Q: What does MS2 give for Mn2IrFe (space group Fm-3m) (-0.5% uniaxial strain along [001])?
A: The density of states within about 0.2 eV of the Fermi level is 0.596 states/eV per atom, the mean Fermi velocity is 3.888 10⁵ m/s, the spin polarisation near the Fermi level is 83.58 % and the largest spin moment on one atom is 3.240 μB.

Q: What does r2SCAN meta-GGA give for half-Heusler BiCuMg (space group F-43m) (+2.25% biaxial strain in the (110) plane)?
A: The density of states within about 0.2 eV of the Fermi level is 0.169 states/eV per atom, the mean Fermi velocity is 7.138 10⁵ m/s, the energy relative to the unstrained cell is 8.211 meV/atom and the mean in-plane stress, positive in tension is 2.544 GPa.